Simulation summary

rhombohedral Ge4C (R3m) (biaxially strained by +3% in the (0001) plane) was studied in HSE12, where its volume equals 19.2 Å³/atom.
Within SevenNet-l3i5 (machine-learned potential), rhombohedral Ga5B2As4Sb3 (R3m) is found to have a volume of 22.9 Å³/atom.
orthorhombic YGe3 (Cmcm) ([010] axis strained uniaxially by +2%) was studied in HSE03, where its volume equals 20.8 Å³/atom.
Within SevenNet-0 (machine-learned potential), orthorhombic ScIn2AlN4 (Pmm2) is found to have a volume of 11.7 Å³/atom.